Computed values

Task: estimate the HISS result for an O vacancy with added S near the interface of amorphous Al2O3 on β-Ga2O3(-201) (1.1 Å into the amorphous Al2O3 from interface 1) (remark: one site in one model; a metastable level in HSE06; the passivant doesn't stay bonded at the defect; includes a wider rearrangement of the stack; the same calculation in HSE06 missed its lab check).
Answer: (+5/+4) charge transition level above the VBM of β-Ga2O3 1.51 eV and (+4/+3) charge transition level above the VBM of β-Ga2O3 3.52 eV

Task: estimate the r2SCAN meta-GGA result for C on O's site near the interface of amorphous SiO2 on β-Ga2O3(-201) (distance into β-Ga2O3 from interface 1: 3.2 Å) (remark: one site in one model; one charge is only metastable; includes a wider rearrangement of the stack; an unsure charge correction; the same calculation in HSE06 missed its lab check).
Answer: (+5/+4) charge transition level above the VBM of β-Ga2O3 -0.31 eV and (+4/+3) charge transition level above the VBM of β-Ga2O3 3.55 eV